Simulation summary

At the r2SCAN level, monoclinic Fe₂Co₂Ni₃ (C2/m, No. 12) shows an unscreened plasma frequency of 6.07 eV, a square root of the mean-square Fermi velocity of 4.23 ×10⁵ m/s, a ρ·λ of 9.04 ×10⁻¹⁶ Ω m², a smallest principal plasma frequency of 5.94 eV, a maximum Drude plasma frequency of 6.21 eV and a product of resistivity and electron mean free path along the most favourable axis of 8.55 ×10⁻¹⁶ Ω m².

At the r2SCAN level, rhombohedral Sc₂Fe₃Ru (R3̄m, No. 166) shows a spectral width of the indefinite-permittivity range of 0.00 eV and a mean interband ε″ (800–2500 nm) of 41.